DFT results

compound; space group; system; functional; remark; isotropic ¹⁷O HFCC [MHz]; anisotropic ¹⁷O hyperfine coupling constant b (A∥ = a + 2b) [MHz]; N↑ − N↓ in the atom's Voronoi cell [electrons]
tetragonal strontium titanate; I4/mcm; Tc_Ti, charge +2, spin 1/2, about C1 symmetry, nucleus: O with 1 Tc at 1.87 Å, 1 Ti at 2.13 Å and 2 Sr at 2.73 to 2.75 Å, 1.87 Å from the atom with the most spin; PBEsol on HSE06 geometries; some of the distortion may be the host's own; -1.71; -15.6; 0.103